DFT results

TiWB4 (P6/mmm) by DFT (r2SCAN) => atomic volume 8.6 A^3/atom
orthorhombic NbRuP (Pnma, no. 62) by DFT (r2SCAN) => atomic volume 14.1 A^3/atom